Simulation summary

rSCAN run on rhombohedral Sn₃Ge₃C₂ (R3m) finished: N(E) within ~0.2 eV of EF = 0.308 states/eV per atom
DFT-HSE06 run on tetragonal WCu₄ (I4/m) finished: volume per atom = 12.6 Å3/atom
DD-r2SCANH run on monoclinic Sc₃In₃Ga₂N₈ (P2/m), -1.2% (010) biaxial strain finished: computed band gap = 2.59 eV
DFT-PBEsol run on rhombohedral CsRb₂Mg₃H₉ (R3m) finished: hole effective mass (harmonic mean over directions) = 0.946 m0, G_VRH = 19.70 GPa, Hill-averaged Young's modulus = 47.04 GPa, highest Γ-point phonon frequency of the simulation cell = 1314 cm-1, ΔE_mix vs. R-3m CsMgH₃ and R-3m RbMgH₃ = 1.257 meV/atom, Voigt-Reuss-Hill Poisson ratio ν_VRH = 0.194
HSE06+D3(BJ) run on NbSnS2Se2 (P-3m1), +2.4% biaxial strain in the (0001) plane finished: volume per atom = 21.5 Å3/atom
DFT-HSE06 run on tetragonal LiHg₂AlSe₄ (I-4) finished: computed lowest direct band-gap energy E_dir = 1.833 eV
DFT-PBEsol run on Ta3AlC (Cmcm) finished: bulk modulus B0 = 218 GPa
HISS run on monoclinic Mg₃ZnS₃Te (Pm) finished: computed lowest direct band-gap energy E_dir = 3.342 eV, hole effective mass (harmonic mean over directions) = 0.403 m0